DFT results

amorphous InGaZnO4 (cooled at 3 K/ps), O atom (bonded to 2 In and 2 Zn; 2.92 Å from the defect) at interstitial H (charge -1; as a hydroxyl; nearest metals Zn at 2.3 Å, Ga at 2.3 Å, In at 2.5 Å, Ga at 2.8 Å and In at 2.8 Å) by DFT-r2SCAN (remark: such values missed their lab check; a learned potential made the glass; it may ionize in a larger cell; metals trap two of the electrons, and in HSE06 such forms are almost never as stable as charge +1) → C_Q(¹⁷O) -2.13 MHz, EFG asymmetry parameter η 0.05